crystal  symmetry  system  functional  mean surface energy [J/m²]  mean tensile surface stress averaged over directions [N/m]
(011) O$_{11}$Sr$_{4}$Ti$_{4}$ surface  Amm2, No. 38  outermost layer half a plane of O, subsurface Sr$_{2}$Ti$_{2}$O$_{2}$ and, on the other side, outermost layer half a plane of O, subsurface O and Sr$_{2}$Ti$_{2}$O$_{2}$  r2SCAN  1.16  0.2